At the r2SCAN level, Co5Si [P-3m1] shows a density of 8.236 g/cm³, a mean distance to the nearest neighbour of 2.399 Å, a lattice constant a of 3.938 Å, a lattice constant c of 4.845 Å and a mean distance from the Co site to its 8 nearest neighbours of 2.418 Å.